DFT results

| Formula | Symmetry | Theory | Result |
|---|---|---|---|
| ThK<sub>2</sub>I<sub>6</sub> | P-31m | r2SCAN+rVV10 | energy above hull (E<sub>hull</sub>) 38 meV per atom; crystal binding energy relative to isolated atoms 3.40 eV atom⁻¹; theoretical density 4.13 g/cc; DFT+SOC formation energy -1.507 eV atom⁻¹ |
| C16H12CoN2O4 | Cc | r2SCAN+rVV10 | elastic constant C<sub>11</sub> 15.9 GPa; elastic constant C<sub>12</sub> 17.4 GPa; elastic constant C<sub>13</sub> 21.0 GPa; elastic constant C<sub>22</sub> 28.8 GPa; elastic constant C<sub>23</sub> 30.0 GPa; elastic constant C<sub>33</sub> 85.3 GPa |
| Pt<sub>2</sub>K<sub>3</sub>O<sub>4</sub> | Cmcm | HSE06 | calculated direct gap E<sub>g</sub>^dir 0.79 eV |
| CuUP<sub>2</sub> | I4/mmm | r2SCAN | interband ε<sub>2</sub> at 0.5 eV 37; interband ε<sub>2</sub> at 0.75 eV 24; interband ε<sub>2</sub> at 1 eV 18; interband ε<sub>2</sub> at 1.25 eV 15; interband ε<sub>2</sub> at 1.5 eV 19; interband ε<sub>2</sub> at 2 eV 22 |